Task: estimate the HSE06 on r²SCAN geometries result for an O atom (bonded to 1 In, 1 Ga and 1 Zn at 1.81 to 2.20 Å) in amorphous InGaZnO4 (cooled at 3 K/ps) (defect-free, quenched sample 1) (remark: such values missed their lab check; a learned potential made the glass; the sign means little, as η is near 1).
Answer: ¹⁷O quadrupole coupling constant (C_Q) 4.78 MHz